Calculated properties

DFT (PBEsol) run on IrMoO4, sheet finished: work function Φ = 6.5 eV
DFT-LDA run on PdTaVS6, sheet finished: work function Φ = 5.5 eV
DFT (PBEsol) run on Au2Ga2S3Te, 2D form (remark: doubtful) finished: work function Φ = 5.4 eV
DFT-LDA run on molybdenum rhenium telluride MoReTe4, 2D form, uniaxial strain εxx = +0.8%, x ∥ shortest lattice vector finished: work function Φ = 4.7 eV
DFT-LDA run on arsenic, 2D form, biaxial strain ε∥ = -2% finished: work function Φ = 4.2 eV
DFT-LDA run on TaSnS4, sheet finished: work function Φ = 5.7 eV
DFT (PBEsol) run on niobium diselenide, 2D form, ε = +2% along the shortest lattice translation, zero transverse strain finished: work function Φ = 5.6 eV
DFT (PBE) run on CuGeO2, 2D form (remark: doubtful) finished: work function Φ = 4.9 eV
PBE+SOC run on CdSiSeTe2, 2D form, uniaxial strain of +1% in the sheet plane, transverse to the shortest primitive vector (remark: doubtful) finished: work function Φ = 4.6 eV
DFT-LDA run on ZrTiSe4, sheet, -1% biaxial strain in its plane finished: work function Φ = 5.5 eV
DFT (PBEsol) run on ordered W0.5Mo0.5Te2, 2D form, biaxial strain ε∥ = +1.2% finished: work function Φ = 4.5 eV
HSE06 hybrid DFT run on tantalum disulfide, 2D form (remark: doubtful: this k-mesh is coarse for a metal) finished: work function Φ = 5.0 eV